Crystal	System	Functional	Fe displacement from the ideal lattice site [angstrom]
monoclinic hafnium oxide	Fe on the Hf site, q = -2, spin state 2S = 4	r2SCAN	0.07
c-boron nitride	Fe on the B site, q = -2, spin state 2S = 3	r2SCAN	0.01